Computed values

formula & symmetry & functional & electrical resistivity due to phonon scattering at room temperature in the direction of highest conductivity (r²SCAN plus any spin-orbit coupling correction) [μΩ·cm] \\
\hline
ErPdCu4 & F-43m & DFT-r2SCAN & 16.45 \\